## Ba3Sb2O6 (C2/m)
r2SCAN results
mean Ba Bader volume: 25.3 Å³
mean Sb Bader volume: 17.5 Å³
mean O Bader volume: 15.9 Å³

## KTlFeBr5 (C2/c)
r2SCAN+U+rVV10 results
mean K Bader volume: 23.1 Å³
mean Tl Bader volume: 35.1 Å³
mean Fe Bader volume: 12.2 Å³
mean Br Bader volume: 40.3 Å³

## Sn3Pt12Rh (P4/mmm)
r2SCAN results
mean Rh Bader volume: 13.7 Å³
mean Pt Bader volume: 16.8 Å³
mean Sn Bader volume: 13.5 Å³

## Bi2CdGeO6 (Pbcn)
r2SCAN results
mean Bi Bader volume: 20.0 Å³
mean Cd Bader volume: 15.3 Å³
mean Ge Bader volume: 7.9 Å³
mean O Bader volume: 14.4 Å³

## zirconium titanate (C2/m)
r2SCAN results
mean Zr Bader volume: 10.7 Å³
mean Ti Bader volume: 7.2 Å³
mean O Bader volume: 15.2 Å³

## CuAuF5 (C2/c)
r2SCAN+U+rVV10 results
mean Cu Bader volume: 9.8 Å³
mean Au Bader volume: 17.1 Å³
mean F Bader volume: 12.8 Å³

## DyRhSn (P-62m)
r2SCAN results
mean Dy Bader volume: 16.3 Å³
mean Rh Bader volume: 23.1 Å³
mean Sn Bader volume: 22.9 Å³

## SiSe2 (P21/c)
r2SCAN+rVV10 results
mean Si Bader volume: 8.4 Å³
mean Se Bader volume: 36.4 Å³

## PbLiPO4 (Pna21)
r2SCAN results
mean Li Bader volume: 3.0 Å³
mean Pb Bader volume: 22.7 Å³
mean P Bader volume: 2.8 Å³
mean O Bader volume: 15.9 Å³

## Zn12Ba (I4/mmm)
r2SCAN results
mean Ba Bader volume: 24.4 Å³
mean Zn Bader volume: 16.0 Å³

## AlZnAg2 (P2/m)
r2SCAN results
mean Ag Bader volume: 18.3 Å³
mean Zn Bader volume: 14.8 Å³
mean Al Bader volume: 12.6 Å³

## Y3RuSn3 (C2/m)
r2SCAN results
mean Y Bader volume: 17.5 Å³
mean Ru Bader volume: 26.1 Å³
mean Sn Bader volume: 32.4 Å³

## AlPdCoHf (F-43m)
r2SCAN results
mean Hf Bader volume: 12.9 Å³
mean Co Bader volume: 16.5 Å³
mean Pd Bader volume: 22.0 Å³
mean Al Bader volume: 9.4 Å³

## Al8Ir2Ge (C2/m)
r2SCAN results
mean Ir Bader volume: 39.3 Å³
mean Al Bader volume: 8.1 Å³
mean Ge Bader volume: 25.2 Å³

## Ga8Pt3Ca3 (Immm)
r2SCAN results
mean Ca Bader volume: 13.4 Å³
mean Pt Bader volume: 23.9 Å³
mean Ga Bader volume: 18.7 Å³

## CaNb2O21P6 (C2/m)
r2SCAN results
mean Ca Bader volume: 12.2 Å³
mean Nb Bader volume: 9.0 Å³
mean P Bader volume: 2.8 Å³
mean O Bader volume: 17.3 Å³

## CuV2Sb3 (P-4m2)
r2SCAN results
mean V Bader volume: 11.8 Å³
mean Cu Bader volume: 14.2 Å³
mean Sb Bader volume: 24.3 Å³

## BiPdTeO6 (P-31c)
r2SCAN results
mean Bi Bader volume: 17.9 Å³
mean Pd Bader volume: 12.6 Å³
mean Te Bader volume: 8.7 Å³
mean O Bader volume: 13.6 Å³

## V3LiOF11 (P21)
r2SCAN+U+rVV10 results
mean Li Bader volume: 3.1 Å³
mean V Bader volume: 6.7 Å³
mean O Bader volume: 14.0 Å³
mean F Bader volume: 13.7 Å³

## Cd5OS4 (I-4m2)
r2SCAN results
mean Cd Bader volume: 19.8 Å³
mean O Bader volume: 15.8 Å³
mean S Bader volume: 29.2 Å³

## CdRbB3O6 (C2/c)
r2SCAN results
mean Rb Bader volume: 25.4 Å³
mean Cd Bader volume: 16.8 Å³
mean B Bader volume: 1.6 Å³
mean O Bader volume: 17.1 Å³

## C16 RhZr2
r2SCAN results
mean Zr Bader volume: 18.0 Å³
mean Rh Bader volume: 23.6 Å³

## Rb6HgSe4 (P63mc)
r2SCAN+rVV10 results
mean Rb Bader volume: 29.7 Å³
mean Hg Bader volume: 26.0 Å³
mean Se Bader volume: 45.3 Å³

## Sc3AsP2 (Pnma)
r2SCAN results
mean Sc Bader volume: 10.7 Å³
mean As Bader volume: 28.7 Å³
mean P Bader volume: 27.7 Å³